compound; space group; case; theory; remark; net moment [μB per atom]
MnCdV2O7; C2, #5; -; DFT (LDA); not the ground state; 0.45
Fe3CoB2; Fmm2; -; DFT-PBE; -; 1.06
(100)-oriented PdNi surface; Pmmn, #59; 9.4 Å thin film; DFT-PBE; -; 0.54
(100)-oriented Ni3Fe surface; I4/mmm, #139; 3.5 Å thin film; DFT-PBEsol; -; 1.27